Relaxed structures from a DFT study of CoAl (Pm-3m); in uniaxial strain normal to (111)

They can include metastable forms, forms that only their symmetry keeps from distorting, and reference structures, such as a clean host or a free molecule. Many lattices were held, and may come from another functional.

The crystal (CoAl), relaxed in r2SCAN with its uniaxial tensile strain held at 1.2% and no other strain:
{"group": "R-3m", "cell": {"a": 3.988, "c": 4.943}, "sites": [["Al", "3b", 0, 0, 0.5], ["Co", "3a", 0, 0, 0]]}

The crystal (CoAl), relaxed in r2SCAN with its uniaxial tensile strain held at 3% and no other strain:
{"group": "R-3m", "cell": {"a": 3.988, "c": 5.031}, "sites": [["Al", "3b", 0, 0, 0.5], ["Co", "3a", 0, 0, 0]]}

The crystal (CoAl), relaxed in r2SCAN with its uniaxial tensile strain held at 6% and no other strain:
{"group": "R-3m", "cell": {"a": 3.988, "c": 5.177}, "sites": [["Al", "3b", 0, 0, 0.5], ["Co", "3a", 0, 0, 0]]}

The crystal (CoAl), relaxed in r2SCAN with its uniaxial tensile strain held at 9% and no other strain:
{"group": "R-3m", "cell": {"a": 3.988, "c": 5.324}, "sites": [["Al", "3b", 0, 0, 0.5], ["Co", "3a", 0, 0, 0]]}

The crystal (CoAl), relaxed in r2SCAN with its uniaxial tensile strain held at 12% and no other strain:
{"group": "R-3m", "cell": {"a": 3.988, "c": 5.47}, "sites": [["Al", "3b", 0, 0, 0.5], ["Co", "3a", 0, 0, 0]]}

The crystal (CoAl), relaxed in r2SCAN with its uniaxial tensile strain held at 15% and no other strain:
{"group": "R-3m", "cell": {"a": 3.988, "c": 5.617}, "sites": [["Al", "3b", 0, 0, 0.5], ["Co", "3a", 0, 0, 0]]}

The crystal (CoAl), relaxed in r2SCAN with its uniaxial tensile strain held at 18% and no other strain:
{"group": "R-3m", "cell": {"a": 3.988, "c": 5.763}, "sites": [["Al", "3b", 0, 0, 0.5], ["Co", "3a", 0, 0, 0]]}

The crystal (CoAl), relaxed in r2SCAN with its uniaxial tensile strain held at 21% and no other strain:
{"group": "R-3m", "cell": {"a": 3.988, "c": 5.91}, "sites": [["Al", "3b", 0, 0, 0.5], ["Co", "3a", 0, 0, 0]]}

The crystal (CoAl), relaxed in r2SCAN with its uniaxial tensile strain held at 24% and no other strain:
{"group": "R-3m", "cell": {"a": 3.988, "c": 6.056}, "sites": [["Al", "3b", 0, 0, 0.5], ["Co", "3a", 0, 0, 0]]}

The crystal (CoAl), relaxed in r2SCAN with its uniaxial tensile strain held at 27% and no other strain:
{"group": "R-3m", "cell": {"a": 3.988, "c": 6.203}, "sites": [["Al", "3b", 0, 0, 0.5], ["Co", "3a", 0, 0, 0]]}

The crystal (CoAl), relaxed in r2SCAN with its uniaxial tensile strain held at 30% and no other strain:
{"group": "R-3m", "cell": {"a": 3.988, "c": 6.349}, "sites": [["Al", "3b", 0, 0, 0.5], ["Co", "3a", 0, 0, 0]]}

The crystal (CoAl), relaxed in r2SCAN with its uniaxial tensile strain held at 33% and no other strain:
{"group": "R-3m", "cell": {"a": 3.988, "c": 6.496}, "sites": [["Al", "3b", 0, 0, 0.5], ["Co", "3a", 0, 0, 0]]}

The crystal (CoAl), relaxed in r2SCAN with its uniaxial tensile strain held at 36% and no other strain:
{"group": "R-3m", "cell": {"a": 3.988, "c": 6.642}, "sites": [["Al", "3b", 0, 0, 0.5], ["Co", "3a", 0, 0, 0]]}

The crystal (CoAl), relaxed in PBEsol with its uniaxial tensile strain held at 1.2% and no other strain:
{"group": "R-3m", "cell": {"a": 3.994, "c": 4.95}, "sites": [["Al", "3b", 0, 0, 0.5], ["Co", "3a", 0, 0, 0]]}

The crystal (CoAl), relaxed in PBEsol with its uniaxial tensile strain held at 3% and no other strain:
{"group": "R-3m", "cell": {"a": 3.994, "c": 5.038}, "sites": [["Al", "3b", 0, 0, 0.5], ["Co", "3a", 0, 0, 0]]}

The crystal (CoAl), relaxed in PBEsol with its uniaxial tensile strain held at 6% and no other strain:
{"group": "R-3m", "cell": {"a": 3.994, "c": 5.185}, "sites": [["Al", "3b", 0, 0, 0.5], ["Co", "3a", 0, 0, 0]]}

The crystal (CoAl), relaxed in PBEsol with its uniaxial tensile strain held at 9% and no other strain:
{"group": "R-3m", "cell": {"a": 3.994, "c": 5.332}, "sites": [["Al", "3b", 0, 0, 0.5], ["Co", "3a", 0, 0, 0]]}

The crystal (CoAl), relaxed in PBEsol with its uniaxial tensile strain held at 12% and no other strain:
{"group": "R-3m", "cell": {"a": 3.994, "c": 5.478}, "sites": [["Al", "3b", 0, 0, 0.5], ["Co", "3a", 0, 0, 0]]}

The crystal (CoAl), relaxed in PBEsol with its uniaxial tensile strain held at 15% and no other strain:
{"group": "R-3m", "cell": {"a": 3.994, "c": 5.625}, "sites": [["Al", "3b", 0, 0, 0.5], ["Co", "3a", 0, 0, 0]]}

The crystal (CoAl), relaxed in PBEsol with its uniaxial tensile strain held at 18% and no other strain:
{"group": "R-3m", "cell": {"a": 3.994, "c": 5.772}, "sites": [["Al", "3b", 0, 0, 0.5], ["Co", "3a", 0, 0, 0]]}

The crystal (CoAl), relaxed in PBEsol with its uniaxial tensile strain held at 21% and no other strain:
{"group": "R-3m", "cell": {"a": 3.994, "c": 5.919}, "sites": [["Al", "3b", 0, 0, 0.5], ["Co", "3a", 0, 0, 0]]}

The crystal (CoAl), relaxed in PBEsol with its uniaxial tensile strain held at 24% and no other strain:
{"group": "R-3m", "cell": {"a": 3.994, "c": 6.065}, "sites": [["Al", "3b", 0, 0, 0.5], ["Co", "3a", 0, 0, 0]]}

The crystal (CoAl), relaxed in PBEsol with its uniaxial tensile strain held at 27% and no other strain:
{"group": "R-3m", "cell": {"a": 3.994, "c": 6.212}, "sites": [["Al", "3b", 0, 0, 0.5], ["Co", "3a", 0, 0, 0]]}

The crystal (CoAl), relaxed in PBEsol with its uniaxial tensile strain held at 30% and no other strain:
{"group": "R-3m", "cell": {"a": 3.994, "c": 6.359}, "sites": [["Al", "3b", 0, 0, 0.5], ["Co", "3a", 0, 0, 0]]}

The crystal (CoAl), relaxed in PBEsol with its uniaxial tensile strain held at 33% and no other strain:
{"group": "R-3m", "cell": {"a": 3.994, "c": 6.506}, "sites": [["Al", "3b", 0, 0, 0.5], ["Co", "3a", 0, 0, 0]]}

The crystal (CoAl), relaxed in PBEsol with its uniaxial tensile strain held at 36% and no other strain:
{"group": "R-3m", "cell": {"a": 3.994, "c": 6.652}, "sites": [["Al", "3b", 0, 0, 0.5], ["Co", "3a", 0, 0, 0]]}

The crystal (CoAl), relaxed in RPBE with its uniaxial tensile strain held at 1.2% and no other strain:
{"group": "R-3m", "cell": {"a": 4.063, "c": 5.036}, "sites": [["Al", "3b", 0, 0, 0.5], ["Co", "3a", 0, 0, 0]]}

The crystal (CoAl), relaxed in RPBE with its uniaxial tensile strain held at 3% and no other strain:
{"group": "R-3m", "cell": {"a": 4.063, "c": 5.126}, "sites": [["Al", "3b", 0, 0, 0.5], ["Co", "3a", 0, 0, 0]]}

The crystal (CoAl), relaxed in RPBE with its uniaxial tensile strain held at 6% and no other strain:
{"group": "R-3m", "cell": {"a": 4.063, "c": 5.275}, "sites": [["Al", "3b", 0, 0, 0.5], ["Co", "3a", 0, 0, 0]]}

The crystal (CoAl), relaxed in RPBE with its uniaxial tensile strain held at 9% and no other strain:
{"group": "R-3m", "cell": {"a": 4.063, "c": 5.424}, "sites": [["Al", "3b", 0, 0, 0.5], ["Co", "3a", 0, 0, 0]]}

The crystal (CoAl), relaxed in RPBE with its uniaxial tensile strain held at 12% and no other strain:
{"group": "R-3m", "cell": {"a": 4.063, "c": 5.574}, "sites": [["Al", "3b", 0, 0, 0.5], ["Co", "3a", 0, 0, 0]]}

The crystal (CoAl), relaxed in RPBE with its uniaxial tensile strain held at 15% and no other strain:
{"group": "R-3m", "cell": {"a": 4.063, "c": 5.723}, "sites": [["Al", "3b", 0, 0, 0.5], ["Co", "3a", 0, 0, 0]]}

The crystal (CoAl), relaxed in RPBE with its uniaxial tensile strain held at 18% and no other strain:
{"group": "R-3m", "cell": {"a": 4.063, "c": 5.872}, "sites": [["Al", "3b", 0, 0, 0.5], ["Co", "3a", 0, 0, 0]]}

The crystal (CoAl), relaxed in RPBE with its uniaxial tensile strain held at 21% and no other strain:
{"group": "R-3m", "cell": {"a": 4.063, "c": 6.021}, "sites": [["Al", "3b", 0, 0, 0.5], ["Co", "3a", 0, 0, 0]]}

The crystal (CoAl), relaxed in RPBE with its uniaxial tensile strain held at 24% and no other strain:
{"group": "R-3m", "cell": {"a": 4.063, "c": 6.171}, "sites": [["Al", "3b", 0, 0, 0.5], ["Co", "3a", 0, 0, 0]]}

The crystal (CoAl), relaxed in RPBE with its uniaxial tensile strain held at 27% and no other strain:
{"group": "R-3m", "cell": {"a": 4.063, "c": 6.32}, "sites": [["Al", "3b", 0, 0, 0.5], ["Co", "3a", 0, 0, 0]]}

The crystal (CoAl), relaxed in RPBE with its uniaxial tensile strain held at 30% and no other strain:
{"group": "R-3m", "cell": {"a": 4.063, "c": 6.469}, "sites": [["Al", "3b", 0, 0, 0.5], ["Co", "3a", 0, 0, 0]]}

The crystal (CoAl), relaxed in RPBE with its uniaxial tensile strain held at 33% and no other strain:
{"group": "R-3m", "cell": {"a": 4.063, "c": 6.619}, "sites": [["Al", "3b", 0, 0, 0.5], ["Co", "3a", 0, 0, 0]]}

The crystal (CoAl), relaxed in RPBE with its uniaxial tensile strain held at 36% and no other strain:
{"group": "R-3m", "cell": {"a": 4.063, "c": 6.768}, "sites": [["Al", "3b", 0, 0, 0.5], ["Co", "3a", 0, 0, 0]]}
